Computed values

* a-In–Ga–Zn–O with cation ratio In:Ga:Zn = 4:1:1, In atom (bonded to 5 O at 2.02 to 2.23 Å), sample 6, generated by quenching, no defect introduced: HSE06 on r²SCAN geometries (remark: such values missed their lab check, which had only other elements; a learned potential made the glass; the sign means little, as η is near 1) ¹¹⁵In NQCC (C_Q) -173 MHz
* amorphous In-Zn oxide (In:Zn = 2:1), In atom (bonded to 6 O; 3.71 Å from the defect) at an O vacancy holding one H (charge -1; as H on metal; the missing O was bonded to 4 In; nearest metals In at 2.0 Å, In at 2.2 Å, In at 2.3 Å, In at 2.6 Å and Zn at 3.5 Å): LAK on r²SCAN geometries (remark: such values missed their lab check, which had only other elements; a learned potential made the glass; it may ionize in a larger cell; metals trap two of the electrons, and in HSE06 such forms are almost never as stable as charge +1; the sign means little, as η is near 1) ¹¹⁵In NQCC (C_Q) 107 MHz
* amorphous In-Zn oxide (In:Zn = 5:1), In atom (bonded to 5 O; to 6 O without the defect; 3.34 Å from the defect) at interstitial H (charge -1; as a hydroxyl; nearest metals In at 2.7 Å, In at 2.7 Å, In at 2.9 Å, In at 3.3 Å and In at 3.3 Å): HSE06 on r²SCAN geometries (remark: such values missed their lab check, which had only other elements; a learned potential made the glass; metals trap two of the electrons, and in HSE06 such forms are almost never as stable as charge +1; includes a lasting rearrangement of the glass) ¹¹⁵In NQCC (C_Q) -263 MHz
* amorphous In2O3, In atom (bonded to 5 O; to 6 O without the defect; 2.78 Å from the defect) at interstitial H (charge -1; as H on metal; nearest metals In at 1.9 Å, In at 2.0 Å, In at 2.8 Å, In at 3.0 Å and In at 3.3 Å): HSE06 on r²SCAN geometries (remark: such values missed their lab check, which had only other elements; a learned potential made the glass; usually not the lowest form at this charge) ¹¹⁵In NQCC (C_Q) 353 MHz